{"compound": "AuCu I", "system": "point defect Li_Cu, 1 in 16", "method": "r²SCAN", "density of states within about 0.4 eV of the Fermi level [states/eV per atom]": 0.282}